crystal	case	method	remark	result
reaction Ni(EtCp)2* → Ni(cyclo[C(CHCH3)CHCHCHCH])(EtCp)* + H* on Ni/Si-terminated NiSi(111) precovered with 1.3 (EtCp) per nm²	1.54 nm² cell	rev-vdW-DF2	-	C-H bond length in the transition state (breaking bond) 1.62 angstrom; magnitude of the TS imaginary frequency with the slab atoms held fixed 665 cm^-1; q_Bader(ads) at the TS -0.83 e; zero-point energy correction to the forward activation energy -0.18 eV
CH2CH(ads) → C2H2(ads) + H(ads) on HfSi(210) (Si termination, b < c < a setting)	-	rev-vdW-DF2	-	C-H bond length in the transition state (breaking bond) 1.66 angstrom; magnitude of the TS imaginary frequency with the slab atoms held fixed 1020 cm^-1; q_Bader(ads) at the TS -1.93 e; zero-point energy correction to the forward activation energy -0.16 eV
transfer of one hydrogen atom from CH3CH2OH* to the surface, leaving CH2CH2OH*, on Mo(110) initially covered with 2.3 Cp rings/nm²	1.75 nm² cell	rev-vdW-DF2	-	C-H bond length in the transition state (breaking bond) 1.47 angstrom; magnitude of the TS imaginary frequency with the slab atoms held fixed 1067 cm^-1; q_Bader(ads) at the TS -0.45 e; zero-point energy correction to the forward activation energy -0.16 eV
the reaction CCCHCHO* + O* → CCCHCO* + OH* on Rh(100)	-	rev-vdW-DF2	-	C-H bond length in the transition state (breaking bond) 1.40 angstrom; TS H···O distance (bond formation) 1.18 angstrom; magnitude of the TS imaginary frequency with the slab atoms held fixed 1222 cm^-1; q_Bader(ads) at the TS -1.34 e; zero-point energy correction to the forward activation energy -0.12 eV
step CH3CH2OH* → CH3CHOH* + H* on p-cymene-precovered Ru(0001) (0.6 p-cymene/nm²)	1.59 nm² cell, cymene: p-cymene	rev-vdW-DF2	-	C-H bond length in the transition state (breaking bond) 1.50 angstrom; magnitude of the TS imaginary frequency with the slab atoms held fixed 909 cm^-1; q_Bader(ads) at the TS -0.14 e; zero-point energy correction to the forward activation energy -0.16 eV
CH3CH2CH2* → CH3CHCH2* + H* on the Al-terminated Ni2Al3(10-11) surface	-	rev-vdW-DF2	-	C-H bond length in the transition state (breaking bond) 2.03 angstrom; magnitude of the TS imaginary frequency with the slab atoms held fixed 226 cm^-1; q_Bader(ads) at the TS -0.84 e; zero-point energy correction to the forward activation energy -0.15 eV
cyclopentadiene dehydrogenation (CpH* → (Cp)* + H*) on Al-terminated NiAl(100)	-	rev-vdW-DF2	-	C-H bond length in the transition state (breaking bond) 1.65 angstrom; magnitude of the TS imaginary frequency with the slab atoms held fixed 658 cm^-1; q_Bader(ads) at the TS -1.50 e; zero-point energy correction to the forward activation energy -0.14 eV
dissociation of adsorbed CHCHCCHO into adsorbed CHCHCCO and H on Ir(100)	-	rev-vdW-DF2	-	C-H bond length in the transition state (breaking bond) 1.58 angstrom; magnitude of the TS imaginary frequency with the slab atoms held fixed 391 cm^-1; q_Bader(ads) at the TS -0.48 e; zero-point energy correction to the forward activation energy -0.20 eV
the reaction Cu(P(CH3)3)(acac)* → Cu(CH3C(O)CHC(CH2)O)(P(CH3)3)* + H* on Al-terminated θ-CuAl2(001) precovered with 15.9 Al per nm²	1.83 nm² cell, acac: acetylacetonate	rev-vdW-DF2	the surface itself rearranges	C-H bond length in the transition state (breaking bond) 1.61 angstrom; magnitude of the TS imaginary frequency with the slab atoms held fixed 882 cm^-1; q_Bader(ads) at the TS -2.38 e; zero-point energy correction to the forward activation energy -0.15 eV
surface step CH2CHCH2* → CH2CHCH* + H* on the Si-terminated (011) facet of MnP-structured RhSi (axis convention b < a < c) at 10.1 Si/nm² precoverage	1.58 nm² cell	rev-vdW-DF2	the surface itself rearranges; the search may have missed a lower arrangement of the layer	C-H bond length in the transition state (breaking bond) 2.01 angstrom; magnitude of the TS imaginary frequency with the slab atoms held fixed 797 cm^-1; q_Bader(ads) at the TS -2.45 e; zero-point energy correction to the forward activation energy -0.20 eV
Langmuir–Hinshelwood step cyclo[C(CHO)CHCHCHCH](a) + O(a) → cyclo[C(CO)CHCHCHCH](a) + OH(a) over Pt(111)	-	rev-vdW-DF2	-	C-H bond length in the transition state (breaking bond) 1.38 angstrom; TS H···O distance (bond formation) 1.25 angstrom; magnitude of the TS imaginary frequency with the slab atoms held fixed 1441 cm^-1; q_Bader(ads) at the TS -0.72 e; zero-point energy correction to the forward activation energy -0.15 eV
reaction iPr-amd* → CH3CH(CH3)NC(CH2)NCH(CH3)CH3* + H* on Co/Si-terminated CoSi2(110)	iPr-amd: N,N'-diisopropylacetamidinate	rev-vdW-DF2	-	C-H bond length in the transition state (breaking bond) 1.58 angstrom; magnitude of the TS imaginary frequency with the slab atoms held fixed 800 cm^-1; q_Bader(ads) at the TS -1.79 e; zero-point energy correction to the forward activation energy -0.24 eV